Q: What does r2SCAN+U+rVV10 give for MoAg2KCl8 (P-1)?
A: The EFG Vzz (K) is -1.58 ×10²¹ V/m², the K quadrupolar asymmetry parameter ηQ is 0.46, the modulus of the potassium nuclear quadrupole coupling e²Qq/h is 2.31 MHz, the frequency of the uppermost K NQR line is 1.19 MHz, the EFG Vzz (Ag) is 2.79 ×10²¹ V/m² and the Ag quadrupolar asymmetry parameter ηQ is 0.95.